DFT results

## hydroxylated α-cristobalite SiO2(101) (single silanols, 4.9 OH/nm²), band of the Si-O stretch of O bonded to Hf and Si (mixed with the Hf-O stretch of O bonded to Hf and Si; one mode per cell) at the reacting site before the step O-HfCl3* + NH3 → O-HfCl2(NH2)* + HCl (earlier: HfCl4 binds at O-H and loses Cl as HCl), 1.6 nm² cell
rev-vdW-DF2 results
average length of the stretching bonds: 1.631 Å

## bare Si(100), with buckled dimers (p(2×2)), band of the antisymmetric C-H stretch of CH2 bonded to C and N (the lower in wavenumber of 2 such; one mode per cell) at the reacting site after the step Hf(NEtMe)4 → Hf(NEtMe)3* + NEtMe*, 1.2 nm² cell
rev-vdW-DF2 results
remark: the product may have lower forms
average length of the stretching bonds: 1.114 Å